Within HSE06, β-germanium nitride is found to have a calculated bandgap energy of 3.2 eV.
The (100) surface of CuCrF4 (Cmmm) (13.5 Å film) was studied in GGA-PBE, where its calculated bandgap energy equals 0.0 eV.
Within optB88-vdW, HfZrBr3Cl5 (P1) (remark: doubtful) is found to have a directional harmonic mean hole mass ⟨1/mh*⟩⁻¹ of 2.874 m_e.
Within PBEsol+U, the (100) surface of TiSiO4 (Cmmm) (12.6 Å film) (remark: doubtful: it includes the strain energy of another functional's geometry) is found to have a surface energy of 1.0 J/m2.
the Fe2P-type dinickel phosphide(10-10) surface (20.1 Å slab) was studied in GGA-PBEsol, where its work function Φ equals 5.0 eV.
ordered Sn0.5Ge0.5Sb2Se2Te2 (Cm) was studied in SevenNet-l3i5 (machine-learned potential) (remark: doubtful: it includes the strain energy of another functional's geometry), where its heat of formation equals -0.2 eV per atom.
Within GFN1-xTB (tight binding), SiC3 (C2) is found to have a mixing energy relative to Si and C in the P43212 structure of 379.1 meV/atom.
Within GGA-PBEsol, the ordered Sc0.4In0.4Al0.2N(100) surface (C2/m) (4.6 Å slab) is found to have a work function Φ of 5.0 eV.
cesium cadmium triiodide (CsCdI3) (Pm-3m) was studied in HSE06, where its calculated bandgap energy equals 0.6 eV.
Within PBE+D3(BJ), a 2D slab of Cd2ZnCl6 (C2/m) (2 monolayers) is found to have an IP of 7.9 eV.
Within GGA-PBEsol, the point defect N_i^{0} in In2NP (P3m1) (36-site supercell, all Δμ = 0 relative to the elemental phases) is found to have a formation energy E_f of 2.0 eV.
Within LDA, the (010) surface of monoclinic HfO2 (P21/c) (10.3 Å film) is found to have an IP of 3.9 eV.
Within GGA-PBE, the point defect Mn_Fe in iron palladium (FePd) (R-3m) (1 in every 16 substituted) is found to have a mean density of states in a window of roughly ±0.4 eV centred on EF of 0.966 states/eV per atom, a spin polarization near the Fermi level of -65.40 %, a net magnetic moment of the simulation cell (spin only) of 52.57 Bohr magnetons and a largest atomic spin magnetic moment of 3.667 Bohr magnetons.
the antifluorite lithium oxide(111) surface (10.5 Å slab) was studied in r²SCAN, where its surface energy equals 0.6 J/m2.
The (11-20) surface of HfTaSi2 (R-3m) (3.7 Å film) was studied in GGA-PBE, where its work function Φ equals 4.3 eV.
The point defect Vac_Al^{0} (site 1 of 3) in ordered Al1.5Ga0.5O3 (Cm) (30-site supercell, all Δμ = 0 relative to the elemental phases) was studied in MACE-MPA-0 (machine-learned potential), where its formation energy E_f equals 12.7 eV.
ordered Zn0.25Cd0.75Te (Pm-3m) was studied in GGA-PBEsol, where its mean density of states in a window of roughly ±0.4 eV centred on EF equals 0.379 states/eV per atom.
Within HSE06@PBE, the (10-10) surface of Ca2NH (P-3m1) (15.0 Å film) is found to have a calculated direct gap Eg,dir of 1.492 eV.
Ni (Fm-3m) was studied in r²SCAN, where its net magnetization equals 0.7 μ_B/atom. As measured, it has a saturation moment per atom of 0.6 μB (bulk value).
Within PET-MAD-S 1.6 (machine-learned potential), HfWO4 (F222) is found to have an atomic volume of 13 A^3/atom.
Within PBE+D3(BJ), Cd2HgZn5S8 (Pm) is found to have a heat of formation of -0.8 eV per atom.
The point defect Vac_Se^{0} (site 3 of 7) in ordered WS0.25Se1.75 (P3m1) (calculated in a cell of 36 atoms) was studied in optB88-vdW, where its calculated widest gap in the density of states around EF equals 0.549 eV and its calculated HOMO-LUMO gap equals 0.549 eV.
ZnSnCTe (R3m) was studied in GGA-PBEsol, where its mean density of states in a window of roughly ±0.2 eV centred on EF equals 0.303 states/eV per atom and its average vF equals 5.128 10⁵ m/s.
Within GGA-PBEsol, the (10-11) surface of Mg3P2 (P-3m1) (12.5 Å film) is found to have an IP of 5.6 eV.
ordered TiSi0.5Ge0.5 (C2/m) was studied in r²SCAN, where its heat of formation equals -0.5 eV per atom.
the Ag2CuSn(010) surface (Pm) (6.9 Å slab) was studied in r²SCAN, where its work function Φ equals 4.5 eV.
Within r²SCAN, the face-centered cubic lithium(110) surface (10.7 Å slab) is found to have a mean density of states in a window of roughly ±0.2 eV centred on EF of 0.478 states/eV per atom.
Within HSE06@PBE, tetragonal silicon disulfide is found to have a calculated bandgap energy of 4.3 eV.
The (001) surface of MnP-type NiSi (Pnma) (8.4 Å film) was studied in GGA-PBE, where its mean density of states in a window of roughly ±0.2 eV centred on EF equals 0.471 states/eV per atom.
Within GGA-PBE, TaNbO5 (Pmm2) is found to have a lattice parameter along the a axis of 3.859 Å, a cell length b of 7.453 Å and a unit-cell parameter c of 6.222 Å.
Within rev-vdW-DF2, the point defect Vac_S^{0} (next to 3 Ta) in MoTaS4 (P-6m2) (calculated in a cell of 24 atoms) is found to have a mean outward displacement of first-shell atoms from the defect site of 0.151 Å and a maximum atomic displacement in the host lattice of 0.322 Å.
Within PBE+D3(BJ), Bi3AsSe6 (Cm) (remark: doubtful: the gap is so narrow that the bands may be inverted) is found to have a directional harmonic mean hole mass ⟨1/mh*⟩⁻¹ of 0.442 m_e.